{"compound": "Au4 Ru2 Sc3 Zr3", "space_group": "I4/mmm", "method": "GGA-PBEsol", "density of states within about 0.4 eV of the Fermi level [states/eV per atom]": 0.791, "shear modulus (Hill average) [GPa]": 44.72, "Young's modulus (Hill average) [GPa]": 121.8, "elastic constant C11 [GPa]": 203.8, "elastic constant C12 [GPa]": 109.8, "elastic constant C13 [GPa]": 126.2}
{"compound": "Al1 B2 In1 P1 Sb3", "space_group": "Pmm2", "method": "r²SCAN", "density of states within about 0.4 eV of the Fermi level [states/eV per atom]": 0.195, "highest zone-centre vibration of the computed cell [cm⁻¹]": 566.9, "energy of mixing from InAlB2P4 and InAlB2Sb4 in the Pmm2 structure [meV/atom]": 34.52}
{"compound": "Ba1 Ni1 Pt1", "space_group": "Imma", "method": "r2SCAN+rVV10", "density of states within about 0.4 eV of the Fermi level [states/eV per atom]": 0.514}
{"compound": "Bi1 Cs1 Na2", "space_group": "Pmmn", "method": "GGA-PBEsol", "density of states within about 0.4 eV of the Fermi level [states/eV per atom]": 0.389}
{"compound": "O4 Ta1 W1", "space_group": "P-421m", "method": "DFT-LDA", "density of states within about 0.4 eV of the Fermi level [states/eV per atom]": 0.380}
{"compound": "Co1 Fe6 Ni2 Pd3", "space_group": "C2/m", "method": "r²SCAN", "density of states within about 0.4 eV of the Fermi level [states/eV per atom]": 0.681, "spin polarisation near the Fermi level [%]": -64.01, "shear modulus (Hill average) [GPa]": 65.90, "Young's modulus (Hill average) [GPa]": 176.1, "highest zone-centre vibration of the computed cell [cm⁻¹]": 301.6, "largest spin moment on one atom [μB]": 3.143}
{"compound": "tricopper silicide", "space_group": "P2/m", "system": "on the lattice of Pt3Si", "method": "r²SCAN", "density of states within about 0.4 eV of the Fermi level [states/eV per atom]": 0.365}
{"compound": "Ag3In3Te5Se", "space_group": "Cm", "method": "GGA-PBEsol", "density of states within about 0.4 eV of the Fermi level [states/eV per atom]": 0.462, "shear modulus (Hill average) [GPa]": 22.47, "Young's modulus (Hill average) [GPa]": 60.21, "highest zone-centre vibration of the computed cell [cm⁻¹]": 138.3, "energy of mixing from AgInSe2 and AgInTe2 in the R-3m structure [meV/atom]": 5.954, "Poisson's ratio (Hill average)": 0.340}